* Cs2SnCl2At2(100) surface (space group I4/mmm), film 5.6 angstroms in thickness: TM calculated energy gap 2.62 eV
* Mn3Pt2Ni5(110) surface (space group Pmmm), film 6.3 angstroms in thickness: DFT (LDA) calculated energy gap 0.00 eV
* MgHfZn, (100)-oriented film, thickness ≈ 8 Å, Cd substituted for the outermost Mg: DFT-HSE06 calculated energy gap 0.00 eV
* TiMoAl4 (space group Imma): DFT (LDA) calculated energy gap 0.00 eV
* Co4AsP3S4 (space group Cm): evGW@r²SCAN (remark: doubtful) calculated energy gap 1.42 eV
* Ba6Mg5Ag (space group Cmmm): HISS calculated energy gap 0.00 eV
* Co2NiAg (space group P4mm): DFT-r2SCAN calculated energy gap 0.00 eV
* InP(100) surface (space group P42/mnm), film 7.2 angstroms in thickness: HSE12s calculated energy gap 1.94 eV [lab value: bulk InP (F-43m): band gap = 1.35 eV (300 K)]
* ScCo6Ge4Si2(10-11) surface (space group P6/mmm), film 7.4 angstroms in thickness: vdW-DF3-opt2 calculated energy gap 0.00 eV
* CuFeSb(100) surface (space group P4/nmm), film 9.6 angstroms in thickness: DFT-HSE06 calculated energy gap 0.00 eV
* NpB12(001) surface (space group Fm-3m), film 11.1 angstroms in thickness: DFT-HSE06 calculated energy gap 0.00 eV
* ordered Ga0.2Al0.8N(110) surface (space group I4/m), film 4.6 angstroms in thickness: DFT (LDA) calculated energy gap 1.53 eV
* Ag3CuAl2, (110) film, about 9 Å thick (on the ordered crystal's own axes), with Ir for the outermost Ag: DFT-r2SCAN calculated energy gap 0.00 eV
* Ta3WMn2 (space group P4/mmm): DFT-HSE06 calculated energy gap 0.00 eV
* TiVGe (space group I4/mmm): PBEsol+DMFT calculated energy gap 0.00 eV
* Na2InGaSe4 (space group I-4): HSEsol calculated energy gap 2.49 eV
* Sc5RhIn4 (space group P4/mmm): DFT-HSE06 calculated energy gap 0.00 eV
* Ti2Zn5Si(100) surface (space group Pbam), film 10.9 angstroms in thickness: rev-vdW-DF2 calculated energy gap 0.00 eV
* SrGaSiH(11-20) surface (space group P3m1), film 8.3 angstroms in thickness: DFT (LDA) calculated energy gap 0.46 eV
* Ba3Se2Po(11-20) surface (space group P-3m1), film 9.5 angstroms in thickness: DFT-PBEsol calculated energy gap 1.57 eV
* Mg3Ga (space group P-6m2): DFT-r2SCAN calculated energy gap 0.00 eV
* La2ZnCrO6 (space group R-3), (11-20) surface, 8.3 Å film: HSEsol calculated energy gap 2.10 eV
* In4GaAs2Sb3 (space group Imm2), (100) surface, 4.4 Å film: DFT-r2SCAN calculated energy gap 1.14 eV
* Nb8Pd, (001) film, about 14 Å thick ({110} on the underlying cubic axes), with Ta for the outermost Nb: PBEsol+DMFT calculated energy gap 0.00 eV
* ScTi2Ga4(101) surface (space group I4/mmm), film 16.6 angstroms in thickness: DFT-HSE06 calculated energy gap 0.00 eV
* BaS2O (space group Aea2): DD-PBE0 calculated energy gap 2.98 eV
* CoPTe (space group Pca21), (100) surface, 5.8 Å film: evGW0@r²SCAN calculated energy gap 0.58 eV
* SrAu2Al2(100) surface (space group I4/mmm), film 6.5 angstroms in thickness: DFT-PBEsol calculated energy gap 0.00 eV
* InGaWO6 (space group P-421m): HISS+SOC calculated energy gap 3.81 eV
* InGaAlAs3 (space group P3m1), (11-20) surface, 4.1 Å film: DFT-HSE06 calculated energy gap 2.41 eV
* GdAuSn(10-10) surface (space group P63mc), film 12.1 angstroms in thickness: HISS calculated energy gap 0.00 eV
* Al2Se3 (space group Cmc21): HSE06+D3(BJ) calculated energy gap 2.62 eV [lab value: Al2Se3 (α): band gap = 3.1 eV]